| crystal | symmetry | case | method | remark | isotropic part of the ²⁵Mg hyperfine tensor [MHz] | axial component b of the ²⁵Mg hyperfine tensor (A∥ = A_iso + 2b) [MHz] |
|---|---|---|---|---|---|---|
| MgO (magnesium monoxide) | Fm3̄m | Cu atom occupying a Mg lattice site, charge 0, spin 1/2, about D4h symmetry, nucleus: Mg with 6 O at 2.06 to 2.11 Å, 4.22 Å from the atom with the most spin, mean of 4 alike | PBEsol on HSE06 geometries | the isotropic part lacks core polarization | -0.64 | -0.15 |